Relaxed structures from a DFT study of these cases:
- an O vacancy with 2 N in place of 2 O beside it near the interface of amorphous Al2O3 on amorphous SiO2
- an O vacancy near the interface of amorphous Al2O3 on amorphous SiO2

They can include metastable forms and reference structures, such as a clean host or a free molecule. Learned potentials proposed many of the starting structures, and made any amorphous part.

A periodic cell (Al52N2O145Si35, charge -4), relaxed in r2SCAN:
234
Lattice="11 0 0 0 11 0 0 0 24.3453" pbc="T T T"
Al 2.351 8.95 0.026
Al 5.417 0.991 0.147
Al 2.525 2.827 0.09
Si 7.178 7.486 0.135
O 0.953 2.04 0.221
O 4.185 8.879 0.245
Si 8.879 5.249 0.433
O 3.116 6.071 0.392
O 4.147 2.154 0.46
O 2.253 10.601 0.472
Al 5.937 4.98 0.645
Al 0.704 0.343 0.76
Al 10.516 2.918 0.835
O 7.617 4.454 1.114
O 6.143 6.679 1.057
O 8.162 8.456 1.073
O 9.554 1.54 1.198
Al 9.895 7.819 1.2
O 1.983 8.142 1.568
O 5.283 0.182 1.73
O 2.582 3.522 1.728
O 9.53 6.129 1.669
Al 4.424 9.654 1.908
O 5.403 4.122 2.046
Al 2.489 6.484 1.966
Al 4.168 2.943 2.152
O 10.903 3.652 2.384
O 10.612 8.597 2.53
O 0.647 10.948 2.528
Al 8.539 1.362 2.575
O 5.751 8.652 2.626
Al 7.48 9.184 2.654
Al 1.377 9.286 2.834
O 7.585 10.902 2.809
O 1.237 5.63 2.875
Al 7.101 4.185 3.008
Al 10.281 5.218 3.049
O 7.088 2.331 3.062
Al 1.533 3.778 3.139
O 3.189 9.85 3.146
Al 5.934 0.923 3.317
O 3.698 6.677 3.323
Al 5.444 7.101 3.546
O 4.402 1.981 3.597
O 8.729 4.482 3.682
O 8.355 8.271 3.81
O 6.303 5.567 3.923
Al 0.306 0.92 3.963
O 9.627 1.517 3.954
O 1.548 2.139 3.986
O 2.859 4.137 4.287
Al 10.284 8.056 4.251
O 10.218 6.314 4.416
O 1.08 8.563 4.432
O 5.494 10.764 4.607
Al 2.991 5.796 4.823
Al 3.821 10.224 4.774
Al 3.118 2.363 4.944
O 6.004 7.784 5.183
Al 9.345 2.492 5.422
O 0.218 10.923 5.423
O 10.667 3.661 5.482
Al 9.177 5.238 5.502
O 2.929 0.518 5.551
Al 7.933 8.202 5.552
O 3.552 8.685 5.606
Al 6.223 5.825 5.775
O 4.381 5.792 5.855
O 9.77 8.629 5.858
O 7.906 6.44 5.983
Al 1.85 8.283 5.977
O 7.802 9.974 6.046
O 8.238 3.69 6.055
O 1.894 6.535 6.095
Al 6.348 10.94 6.233
Al 9.585 10.404 6.349
O 6.449 1.612 6.384
Al 1.555 0.095 6.596
O 9.434 1.24 6.637
O 3.405 3.003 6.568
Al 4.939 8.125 6.665
O 6.003 4.47 6.92
O 10.172 5.629 7.036
Al 6.996 3.045 7.17
Al 10.887 4.04 7.185
O 5.302 9.865 7.157
Al 4.284 4.54 7.327
O 1.643 9.469 7.293
O 1.166 1.438 7.629
O 1.513 4.284 7.683
Al 1.729 6.024 7.922
O 9.885 10.435 8.125
Al 2.472 2.807 8.179
Al 10.389 1.277 8.26
O 3.44 5.958 8.343
O 10.075 3.072 8.405
Al 9.832 6.765 8.368
N 0.629 7.295 8.723
O 8.484 7.952 8.663
O 7.363 2.963 8.846
O 4.115 3.483 8.801
Al 5.453 9.706 8.934
O 8.624 5.546 9.093
Al 1.764 8.857 9.139
O 7.09 10.534 9.083
Al 4.561 7.032 9.243
O 3.651 8.744 9.165
Al 8.644 9.656 9.157
Al 8.772 3.782 9.442
Al 7.301 6.663 9.514
O 5.756 5.592 9.73
O 4.818 0.147 9.812
O 1.895 2.579 9.832
O 6.017 8.184 9.851
O 1.849 10.529 9.945
O 10.645 1.04 10.096
Al 4.801 4.003 10.338
Al 6.526 0.796 10.407
Al 0.687 6.461 10.624
Al 1.349 1.2 10.742
Al 3.466 10.477 10.71
O 8.161 1.381 10.804
O 9.213 9.937 10.779
O 1.832 7.878 10.897
O 9.45 3.943 11.038
Al 1.669 4.059 10.983
Si 9.438 0.485 11.109
O 10.158 7.241 11.123
O 5.78 2.603 11.196
O 4.298 6.975 11.266
O 7.553 6.972 11.321
N 3.435 4.093 11.605
Al 5.903 7.718 11.61
O 6.355 10.707 11.843
O 2.826 0.73 11.863
Si 3.092 7.881 11.918
O 3.764 9.325 11.981
O 0.849 2.478 12.089
Si 8.978 7.13 12.174
O 1.022 5.491 12.317
Si 9.005 4.288 12.52
O 10.036 0.733 12.612
O 7.415 4.11 12.646
Si 6.298 2.988 12.729
O 9.214 5.795 13.059
Si 10.741 2.078 13.211
Si 3.584 3.779 13.234
O 6.038 8.035 13.286
O 8.677 8.301 13.283
Si 6.242 0.173 13.357
O 2.611 7.339 13.364
Si 3.217 0.807 13.452
O 6.835 1.68 13.518
O 9.758 3.298 13.556
O 5.165 3.716 13.627
Si 1.761 5.981 13.658
O 4.683 0.263 13.824
O 3.043 2.346 13.87
Si 7.295 8.598 14.092
O 2.777 4.845 14.206
O 7.079 10.191 14.359
O 2.172 10.932 14.365
O 0.25 1.664 14.701
O 0.667 6.364 14.803
Si 1.134 0.551 15.428
O 7.37 7.868 15.549
O 0.203 10.413 16.106
Si 0.052 6.493 16.253
O 9.801 5.494 16.534
O 10.495 7.983 16.573
O 1.946 1.216 16.663
Si 6.971 7.854 17.091
O 1.189 6.133 17.344
O 5.506 7.188 17.337
Si 10.772 9.403 17.274
O 7.069 9.418 17.627
O 8.246 1.183 17.681
O 1.656 3.574 17.738
O 3.171 8.014 17.841
Si 8.938 5.542 17.901
O 7.898 6.772 17.871
Si 1.902 2.016 18.035
O 8.287 4.034 18.033
O 9.502 9.953 18.105
O 3.51 5.452 18.249
Si 8.04 10.61 18.225
Si 1.923 5.068 18.282
Si 4.261 6.905 18.304
O 0.88 9.209 18.43
Si 8.109 2.537 18.637
O 3.318 1.871 18.822
Si 2.364 8.902 18.907
O 0.794 1.336 19.047
O 3.174 10.278 19.041
O 9.898 5.968 19.139
O 6.601 2.354 19.231
O 7.428 10.887 19.719
Si 3.473 0.625 19.848
O 1.263 5.118 19.774
O 9.15 2.417 19.895
O 4.681 7.122 19.869
Si 6.454 1.09 20.253
O 2.363 8.098 20.314
O 4.96 0.551 20.373
Si 10.842 5.612 20.409
Si 0.834 1.15 20.679
O 2.38 0.792 21.049
Si 3.668 7.51 21.101
O 9.896 4.58 21.226
O 10.798 0.088 21.283
O 0.383 2.55 21.331
Si 9.823 2.991 21.273
O 0.201 6.715 21.492
O 6.806 1.644 21.695
O 4.352 8.721 21.927
O 3.387 6.257 22.051
O 10.009 8.84 22.095
Si 10.012 10.383 22.544
O 9.048 2.45 22.576
Si 0.165 7.83 22.652
O 8.49 10.925 22.682
Si 7.845 1.396 22.9
O 1.64 8.441 22.894
O 2.621 3.991 23.184
Si 5.099 9.241 23.244
O 5.259 10.809 23.244
Si 3.542 5.299 23.373
O 6.492 8.424 23.382
O 5.108 4.872 23.504
O 8.15 6.354 23.798
O 10.698 10.488 23.978
O 10.679 7.366 24.104
O 7.019 1.641 24.248
O 9.967 4.261 24.215

A periodic cell (Al52N2O145Si35), relaxed in r2SCAN:
234
Lattice="11 0 0 0 11 0 0 0 24.3453" pbc="T T T"
Al 2.33 8.453 0.035
Al 5.334 1.005 0.115
Al 2.437 2.885 0.114
O 2.838 6.308 0.227
Si 7.058 7.399 0.249
O 4.137 8.709 0.313
O 0.969 1.945 0.358
O 4.022 2.142 0.475
Si 8.841 5.151 0.464
Al 5.939 4.797 0.594
O 2.349 10.31 0.574
Al 0.826 0.203 0.745
Al 10.445 2.8 0.878
O 9.378 1.513 1.194
O 7.589 4.343 1.173
O 5.996 6.527 1.177
Al 9.772 7.758 1.238
O 8.014 8.312 1.235
Al 3.809 9.994 1.603
O 5.107 0.182 1.71
O 2.558 3.666 1.735
O 9.478 6.046 1.697
O 1.77 7.998 1.655
Al 2.3 6.327 1.939
O 5.361 4.083 2.072
Al 4.096 2.925 2.158
O 10.817 3.537 2.439
O 0.56 10.828 2.481
Al 8.445 1.255 2.594
O 10.421 8.519 2.621
Al 7.312 9.067 2.839
O 7.444 10.814 2.817
O 1.102 5.529 2.935
Al 5.334 6.777 2.908
O 5.672 8.477 2.883
Al 1.18 9.154 2.873
Al 7.052 4.105 3.034
O 7.016 2.258 3.102
Al 10.225 5.144 3.065
O 2.991 9.828 3.145
Al 1.448 3.685 3.159
O 3.589 6.449 3.208
Al 5.859 0.841 3.263
O 4.335 1.944 3.595
O 8.662 4.422 3.739
Al 0.265 0.823 3.905
O 1.558 1.992 3.869
O 6.214 5.596 3.934
O 9.563 1.354 3.975
O 8.234 8.244 4.053
Al 10.105 7.959 4.34
O 2.729 4.049 4.362
O 10.165 6.212 4.471
O 0.941 8.448 4.474
O 5.45 10.739 4.625
Al 3.774 10.194 4.659
Al 2.952 5.718 4.797
Al 3.059 2.284 4.92
O 0.211 10.847 5.417
Al 9.409 2.306 5.457
O 10.823 3.324 5.547
Al 9.074 5.163 5.47
O 2.924 0.468 5.553
O 3.452 8.725 5.612
Al 6.119 5.912 5.769
Al 7.855 8.132 5.818
O 4.287 5.689 5.91
O 7.866 6.316 5.994
Al 1.752 8.234 5.964
O 9.75 8.502 6.032
O 8.35 3.559 6.075
O 7.822 9.961 6.144
O 1.891 6.504 6.189
O 6.012 7.7 6.236
Al 6.382 10.955 6.166
O 6.45 1.617 6.399
Al 9.601 10.292 6.413
Al 1.546 0.054 6.551
O 3.365 2.92 6.579
O 9.458 1.106 6.74
Al 4.612 8.487 6.907
O 6.027 4.486 6.958
O 10.054 5.394 7.031
Al 7.04 3.052 7.061
Al 10.853 3.856 7.196
Al 4.27 4.407 7.234
O 1.577 9.409 7.339
O 5.38 10.038 7.259
O 1.231 1.324 7.707
O 1.462 4.162 7.777
Al 1.762 5.886 7.904
Al 2.468 2.715 8.185
O 10.031 10.297 8.201
Al 10.463 1.125 8.302
Al 9.753 6.405 8.427
O 10.076 2.898 8.501
O 3.431 5.712 8.531
O 3.87 8.602 8.532
O 7.282 2.991 8.841
O 4.275 3.307 8.761
O 8.568 7.754 8.775
Al 5.749 9.71 8.95
N 0.506 6.67 8.953
Al 2.27 9.137 8.988
O 7.36 10.489 9.109
Al 8.829 9.487 9.23
O 8.592 5.324 9.365
Al 5.783 3.513 9.602
Al 8.894 3.507 9.689
Al 7.31 6.589 9.696
O 5.152 0.171 9.819
O 6.153 8.165 9.795
O 1.834 2.659 9.881
O 5.872 5.287 9.883
O 2.357 10.705 9.861
O 10.92 0.848 10.177
Al 4.095 5.487 10.187
Al 6.851 0.763 10.355
O 8.523 1.575 10.518
O 1.991 8.145 10.599
Al 0.578 6.963 10.707
Al 1.56 1.179 10.76
Al 3.844 10.793 10.835
O 9.24 9.982 10.858
O 5.967 2.442 11.041
O 10.233 4.017 11.009
Si 9.615 0.495 11.118
Al 1.439 3.865 11.193
O 4.307 6.907 11.338
N 3.264 4.322 11.358
O 10.134 7.58 11.353
O 7.502 7.019 11.453
Al 5.866 7.958 11.553
Si 3.167 8.014 11.742
O 4.133 9.294 11.655
O 3.003 0.861 11.926
O 7.859 3.916 11.877
O 6.743 10.924 11.896
O 1.083 5.689 11.982
O 0.993 2.402 12.257
Si 8.908 7.248 12.306
Si 6.533 3.146 12.433
Si 9.366 4.342 12.37
O 9.996 0.813 12.661
Si 3.795 4.122 12.933
O 5.448 4.208 12.997
O 9.249 5.808 12.986
O 2.392 7.653 13.103
O 6.014 8.368 13.209
Si 10.791 2.055 13.337
Si 6.47 0.414 13.39
O 8.642 8.367 13.423
Si 3.44 1.113 13.511
O 6.925 1.994 13.496
O 9.894 3.377 13.541
Si 1.759 6.176 13.453
O 4.87 0.425 13.704
O 3.471 2.701 13.707
O 2.963 5.189 13.885
Si 7.24 8.787 14.143
O 2.39 0.298 14.418
O 7.207 10.408 14.422
O 0.632 6.311 14.583
O 0.247 1.649 14.811
Si 1.256 0.619 15.535
O 7.183 7.963 15.509
O 0.478 10.317 16.04
Si 0.019 6.487 16.086
O 10.482 7.995 16.321
O 9.769 5.496 16.38
O 1.968 1.316 16.773
O 1.198 6.164 17.128
Si 6.903 7.908 17.08
Si 10.787 9.353 17.144
O 5.448 7.256 17.327
O 8.2 1.231 17.598
O 7.039 9.459 17.603
O 1.648 3.669 17.718
O 7.866 6.782 17.72
Si 8.899 5.548 17.765
O 9.494 10.02 17.822
O 8.244 4.049 17.938
O 3.153 8.166 17.873
Si 1.904 2.147 18.137
Si 8.046 10.653 18.132
Si 1.887 5.185 18.204
O 3.463 5.57 18.193
Si 4.211 7.013 18.303
O 0.733 9.029 18.401
Si 8.06 2.562 18.586
O 3.324 1.988 18.899
Si 2.235 8.955 18.935
O 9.872 6.021 18.968
O 0.782 1.52 19.149
O 2.817 10.434 19.09
O 6.57 2.339 19.215
O 1.215 5.296 19.682
O 7.498 10.901 19.657
O 9.12 2.45 19.828
Si 3.413 0.696 19.883
O 4.647 7.185 19.864
O 4.939 0.39 20.186
Si 6.417 1.02 20.171
Si 10.758 5.714 20.289
O 2.303 8.141 20.33
Si 0.825 1.261 20.772
O 2.401 0.991 21.143
O 9.834 4.657 21.083
Si 3.606 7.519 21.074
Si 9.696 3.082 21.219
O 10.872 0.076 21.285
O 0.015 6.817 21.401
O 0.218 2.572 21.488
O 6.635 1.485 21.672
O 3.303 6.218 21.96
O 4.269 8.661 22.001
O 9.861 8.922 22.128
O 8.739 2.715 22.464
Si 10.022 10.463 22.547
Si 10.977 7.85 22.629
O 8.564 0.129 22.745
Si 7.729 1.505 22.849
O 1.48 8.37 22.91
O 2.446 4.052 23.225
Si 3.381 5.352 23.324
Si 5.021 9.152 23.317
O 5.148 10.722 23.338
O 6.406 8.321 23.478
O 4.918 4.894 23.593
O 7.958 6.217 23.903
O 10.778 10.495 23.955
O 10.457 7.349 24.076
O 6.864 1.759 24.188
O 9.954 4.181 24.262

A periodic cell (Al52N2O145Si35), relaxed in r2SCAN:
234
Lattice="11 0 0 0 11 0 0 0 24.3453" pbc="T T T"
Al 5.406 1.066 0.081
Al 2.434 2.848 0.059
O 0.874 2.033 0.21
O 3.921 8.951 0.225
Si 6.979 7.486 0.274
O 4.082 2.191 0.419
O 2.979 6.114 0.373
Si 8.753 5.242 0.459
Al 5.863 4.881 0.624
O 2.149 10.615 0.595
Al 0.446 0.391 0.813
Al 10.433 2.918 0.813
O 9.604 1.428 1.222
O 7.521 4.42 1.18
O 5.931 6.605 1.204
Al 9.751 7.807 1.199
O 7.989 8.381 1.223
Al 3.661 10.247 1.532
O 1.735 8.137 1.55
O 5.106 0.25 1.682
O 2.499 3.518 1.718
O 9.409 6.112 1.691
Al 2.297 6.477 1.921
Al 4.085 2.934 2.129
O 5.307 4.141 2.097
O 10.777 3.607 2.397
O 0.458 10.89 2.538
Al 8.483 1.301 2.569
O 10.399 8.556 2.589
O 1.087 5.589 2.831
Al 7.321 9.126 2.84
Al 1.136 9.236 2.844
O 7.46 10.876 2.791
Al 5.303 6.859 2.945
O 5.699 8.535 2.938
O 7.035 2.312 3.04
Al 7.029 4.174 3.037
Al 10.211 5.22 3.031
Al 1.432 3.753 3.116
O 2.95 9.954 3.1
Al 5.874 0.89 3.246
O 3.552 6.575 3.25
O 4.332 1.976 3.586
O 8.647 4.488 3.74
Al 0.234 0.907 3.94
O 1.515 2.078 3.903
O 6.195 5.655 3.947
O 9.541 1.469 3.982
O 8.248 8.345 4.074
O 2.733 4.122 4.315
Al 10.094 8.033 4.336
O 10.169 6.284 4.438
O 0.922 8.523 4.442
Al 3.766 10.276 4.618
O 5.452 10.821 4.643
Al 2.995 5.768 4.812
Al 3.043 2.356 4.905
O 0.165 10.941 5.43
O 2.909 0.537 5.54
Al 9.415 2.418 5.466
O 10.814 3.47 5.527
Al 9.098 5.236 5.46
O 3.472 8.793 5.531
Al 6.141 5.962 5.785
Al 7.839 8.207 5.835
Al 1.784 8.305 5.908
O 4.307 5.726 5.954
O 7.889 6.389 5.995
O 8.35 3.647 6.1
O 9.734 8.564 6.055
O 1.929 6.567 6.154
O 7.788 10.028 6.206
Al 6.316 10.99 6.223
O 6.006 7.746 6.255
Al 9.588 10.377 6.419
Al 1.529 0.115 6.547
O 6.426 1.64 6.545
O 3.348 3.018 6.566
O 9.43 1.21 6.741
Al 4.534 8.454 6.902
O 6.078 4.538 6.962
O 10.141 5.551 7
Al 7.07 3.097 7.115
Al 10.932 4.012 7.165
O 1.484 9.471 7.232
Al 4.342 4.425 7.278
O 5.302 10.013 7.327
O 1.233 1.424 7.683
O 1.495 4.304 7.866
Al 1.921 6.04 7.903
Al 2.501 2.781 8.165
O 10.065 10.418 8.185
Al 10.459 1.254 8.277
Al 9.829 6.697 8.28
O 3.499 8.258 8.303
O 10.122 3.046 8.439
O 3.514 5.624 8.609
O 4.403 3.247 8.735
O 8.582 7.947 8.716
O 7.389 3.112 8.901
N 0.644 7.057 8.855
Al 1.964 8.868 8.905
Al 5.897 9.781 8.944
O 8.665 5.569 9.207
Al 8.915 9.613 9.245
O 7.425 10.578 9.178
Al 8.959 3.823 9.516
Al 7.334 6.716 9.641
Al 5.848 3.492 9.692
O 6.076 8.202 9.738
O 2.224 10.532 9.789
O 5.128 0.084 9.877
O 1.96 2.624 9.875
O 5.98 5.292 9.905
O 10.855 0.993 10.14
Al 4.233 5.501 10.244
Al 6.818 0.694 10.538
Al 1.537 1.106 10.654
Al 0.626 6.936 10.703
O 2.032 8.06 10.734
Al 3.724 10.617 10.732
O 8.418 1.463 10.779
O 9.402 9.966 10.876
O 9.976 4.093 10.964
O 5.956 2.365 11.116
Si 9.644 0.508 11.177
Al 1.741 3.802 11.216
N 3.497 4.26 11.408
O 4.399 6.886 11.382
O 7.55 7.174 11.377
O 10.192 7.52 11.377
Al 5.886 8.08 11.57
O 4.154 9.235 11.706
O 2.925 0.717 11.85
Si 3.219 7.924 11.828
O 1.174 5.574 11.901
O 6.66 10.643 11.955
O 7.713 3.926 12.111
O 1.031 2.481 12.205
Si 8.927 7.259 12.304
Si 9.249 4.333 12.39
Si 6.504 2.997 12.568
O 10.188 0.779 12.683
Si 3.833 3.976 13.03
O 9.185 5.815 12.993
O 2.477 7.495 13.19
Si 10.872 2.109 13.318
O 5.441 3.995 13.27
O 6.016 8.191 13.287
Si 6.388 0.206 13.44
Si 3.36 0.942 13.444
Si 1.767 6.043 13.45
O 6.906 1.759 13.52
O 9.907 3.377 13.505
O 8.651 8.351 13.45
O 4.784 0.267 13.697
O 3.39 2.524 13.667
O 2.898 4.996 13.925
Si 7.236 8.645 14.214
O 2.283 0.138 14.332
O 0.604 6.197 14.538
O 7.114 10.255 14.521
O 0.361 1.762 14.804
Si 1.228 0.582 15.487
O 7.251 7.819 15.581
O 0.307 10.371 15.987
Si 0.055 6.39 16.07
O 10.629 7.928 16.327
O 9.755 5.472 16.375
O 2.052 1.164 16.725
O 1.231 5.956 17.075
Si 6.916 7.794 17.147
Si 10.806 9.325 17.12
O 5.462 7.133 17.373
O 8.252 1.108 17.603
O 7.021 9.354 17.66
O 1.631 3.487 17.77
Si 8.932 5.465 17.785
O 7.879 6.684 17.818
O 3.103 7.94 17.835
O 8.318 3.945 17.924
O 9.478 9.846 17.859
Si 1.942 1.955 18.116
Si 1.916 5.017 18.191
O 3.501 5.384 18.179
Si 8.057 10.54 18.163
Si 4.205 6.848 18.315
O 0.834 9.14 18.338
Si 8.127 2.459 18.567
O 3.351 1.846 18.906
Si 2.309 8.873 18.875
O 9.928 5.907 18.982
O 3.111 10.255 18.989
O 0.832 1.225 19.08
O 6.628 2.269 19.185
O 1.274 5.206 19.675
O 7.536 10.835 19.691
O 9.184 2.34 19.815
Si 3.503 0.541 19.863
O 4.59 7.078 19.882
Si 6.49 0.995 20.196
O 5.017 0.384 20.294
Si 10.818 5.596 20.297
O 2.28 8.117 20.306
Si 0.874 1.068 20.718
O 2.424 0.704 21.089
O 9.912 4.523 21.096
Si 3.577 7.515 21.088
Si 9.841 2.938 21.183
O 10.834 0.019 21.348
O 0.396 2.485 21.315
O 0.065 6.698 21.416
O 6.775 1.556 21.659
O 4.257 8.731 21.921
O 3.278 6.283 22.058
O 9.841 8.807 22.08
O 9.03 2.457 22.498
Si 10.975 7.765 22.604
Si 9.978 10.331 22.558
O 8.499 10.943 22.766
Si 7.836 1.413 22.851
O 1.442 8.401 22.857
O 2.5 4.024 23.178
Si 4.919 9.26 23.272
O 5.128 10.827 23.271
Si 3.422 5.329 23.363
O 4.987 4.887 23.526
O 6.273 8.409 23.546
O 7.882 6.317 23.907
O 10.706 10.34 24.001
O 10.463 7.305 24.067
O 7.008 1.702 24.209
O 9.818 4.245 24.221
Al 2.095 8.908 24.33

A periodic cell (Al52N2O145Si35), relaxed in r2SCAN:
234
Lattice="11 0 0 0 11 0 0 0 24.3453" pbc="T T T"
Al 2.296 8.52 0.021
Al 5.354 1.052 0.098
Al 2.429 2.91 0.105
O 0.937 1.992 0.308
O 2.834 6.345 0.254
Si 7.032 7.467 0.258
O 4.097 8.788 0.281
O 4.036 2.188 0.46
Si 8.807 5.213 0.467
O 2.293 10.381 0.528
Al 5.908 4.87 0.62
Al 0.753 0.258 0.702
Al 10.424 2.86 0.849
O 9.386 1.55 1.195
O 7.558 4.405 1.184
O 5.974 6.598 1.195
Al 9.762 7.807 1.225
O 8.003 8.374 1.234
Al 3.758 10.101 1.549
O 5.109 0.229 1.697
O 2.543 3.669 1.728
O 9.446 6.103 1.698
O 1.762 8.071 1.651
Al 2.3 6.408 1.96
O 5.337 4.145 2.093
Al 4.091 2.965 2.155
O 10.811 3.599 2.409
O 0.525 10.904 2.448
Al 8.437 1.336 2.597
O 10.398 8.591 2.6
Al 7.314 9.137 2.84
O 7.441 10.886 2.832
O 1.094 5.58 2.911
Al 5.333 6.848 2.935
O 5.684 8.54 2.913
Al 1.152 9.236 2.851
Al 7.045 4.168 3.048
O 6.998 2.322 3.11
Al 1.443 3.751 3.148
Al 10.223 5.207 3.052
O 2.965 9.94 3.099
O 3.592 6.51 3.232
Al 5.856 0.886 3.269
O 4.327 1.975 3.59
O 8.665 4.478 3.746
Al 0.24 0.907 3.862
O 1.538 2.067 3.877
O 9.56 1.491 3.965
O 6.214 5.652 3.954
O 8.231 8.356 4.082
O 2.762 4.101 4.334
Al 10.091 8.053 4.341
O 10.146 6.305 4.434
O 0.911 8.551 4.457
Al 3.752 10.273 4.62
O 5.434 10.815 4.67
Al 3.004 5.75 4.827
Al 3.054 2.345 4.915
O 0.147 10.969 5.38
O 2.903 0.537 5.535
Al 9.475 2.444 5.453
O 10.865 3.51 5.519
Al 9.102 5.245 5.469
O 3.469 8.779 5.5
Al 6.152 5.945 5.79
Al 7.832 8.208 5.843
Al 1.789 8.302 5.91
O 4.31 5.731 5.993
O 7.891 6.392 6.012
O 8.369 3.637 6.087
O 1.919 6.554 6.108
O 9.72 8.585 6.057
O 5.999 7.731 6.241
O 7.756 10.022 6.247
Al 6.266 10.958 6.262
Al 9.571 10.402 6.407
Al 1.5 0.139 6.512
O 6.4 1.599 6.619
O 3.373 3.003 6.577
O 9.434 1.235 6.73
O 6.103 4.506 6.941
Al 4.494 8.367 6.871
O 10.15 5.578 6.986
Al 7.099 3.062 7.105
Al 0.029 4.092 7.148
O 1.454 9.508 7.2
Al 4.38 4.393 7.308
O 5.226 9.937 7.363
O 1.237 1.448 7.662
O 1.581 4.395 7.878
Al 2.107 6.187 7.916
O 3.248 7.99 8.092
Al 2.511 2.802 8.162
Al 9.847 6.741 8.247
O 10.067 10.447 8.168
Al 10.471 1.292 8.256
O 10.188 3.098 8.403
O 4.467 3.199 8.743
O 3.624 5.569 8.667
O 8.578 7.973 8.695
N 0.65 7.111 8.839
O 7.453 3.107 8.89
Al 1.855 8.835 8.864
Al 5.915 9.765 8.948
O 8.692 5.611 9.181
Al 8.931 9.627 9.229
O 7.425 10.569 9.19
Al 9.002 3.877 9.45
Al 7.347 6.722 9.636
Al 5.91 3.455 9.693
O 6.031 8.176 9.716
O 2.214 10.475 9.768
O 5.117 0.037 9.897
O 1.986 2.612 9.866
O 6.05 5.252 9.943
O 10.846 1.014 10.123
Al 4.307 5.454 10.301
Al 6.808 0.649 10.574
Al 1.529 1.1 10.644
Al 0.644 6.92 10.691
O 2.083 7.997 10.722
Al 3.701 10.569 10.734
O 8.395 1.408 10.84
O 9.926 4.082 10.948
O 9.447 9.948 10.856
O 5.966 2.325 11.122
Si 9.658 0.49 11.177
Al 1.78 3.792 11.208
N 3.529 4.227 11.441
O 4.451 6.855 11.411
O 7.58 7.234 11.35
O 10.235 7.517 11.399
Al 5.907 8.116 11.583
O 4.159 9.2 11.717
O 2.892 0.666 11.849
Si 3.246 7.868 11.838
O 1.18 5.538 11.885
O 6.639 10.542 11.96
O 1.039 2.478 12.178
O 7.686 3.901 12.173
Si 8.948 7.266 12.297
Si 9.223 4.318 12.383
Si 6.493 2.944 12.592
O 10.232 0.758 12.672
O 9.165 5.808 12.967
Si 3.823 3.922 13.066
O 2.491 7.443 13.192
Si 10.888 2.107 13.299
O 5.425 3.913 13.328
O 6.035 8.138 13.308
Si 6.369 0.136 13.443
Si 3.336 0.888 13.446
Si 1.754 6.004 13.45
O 6.898 1.681 13.511
O 9.919 3.371 13.484
O 8.672 8.346 13.454
O 4.763 0.211 13.682
O 3.361 2.467 13.677
O 2.862 4.938 13.942
Si 7.256 8.605 14.227
O 2.267 0.093 14.349
O 0.583 6.187 14.528
O 7.101 10.212 14.537
O 0.38 1.774 14.786
Si 1.221 0.591 15.492
O 7.302 7.786 15.595
O 0.279 10.408 16.015
Si 0.028 6.412 16.057
O 10.608 7.956 16.296
O 9.726 5.502 16.378
O 2.051 1.198 16.715
O 1.204 6.004 17.073
Si 6.908 7.796 17.148
Si 10.778 9.336 17.122
O 5.439 7.151 17.325
O 8.239 1.117 17.607
O 6.996 9.362 17.645
O 1.615 3.534 17.739
Si 8.911 5.48 17.794
O 3.095 7.986 17.819
O 8.301 3.957 17.921
O 7.843 6.685 17.857
O 9.448 9.844 17.865
Si 1.923 2.005 18.095
Si 1.891 5.059 18.183
O 3.476 5.425 18.169
Si 8.029 10.547 18.159
Si 4.192 6.884 18.284
O 0.802 9.129 18.34
Si 8.103 2.472 18.567
O 3.323 1.896 18.902
Si 2.29 8.906 18.862
O 9.915 5.927 18.981
O 3.056 10.309 18.957
O 0.795 1.298 19.052
O 6.598 2.277 19.17
O 1.257 5.237 19.672
O 7.49 10.839 19.681
Si 3.459 0.581 19.848
O 9.148 2.369 19.823
O 4.601 7.119 19.846
Si 6.451 1.004 20.184
O 4.97 0.401 20.281
Si 10.802 5.631 20.303
O 2.296 8.162 20.301
Si 0.822 1.107 20.686
O 2.371 0.739 21.065
O 9.895 4.558 21.101
Si 3.59 7.531 21.058
Si 9.796 2.975 21.194
O 10.762 0.044 21.253
O 0.346 2.502 21.34
O 0.046 6.739 21.418
O 6.732 1.561 21.645
O 3.277 6.263 21.983
O 4.283 8.689 21.954
O 9.853 8.851 22.103
O 8.953 2.523 22.496
Si 9.961 10.396 22.525
Si 10.986 7.806 22.619
O 8.472 10.988 22.754
Si 7.785 1.448 22.852
O 1.473 8.376 22.887
O 2.436 4.094 23.233
Si 3.365 5.396 23.344
Si 4.995 9.208 23.284
O 5.121 10.781 23.311
O 6.379 8.384 23.486
O 4.906 4.945 23.605
O 7.927 6.283 23.91
O 10.731 10.485 23.926
O 10.473 7.348 24.084
O 6.909 1.755 24.174
O 9.897 4.234 24.243
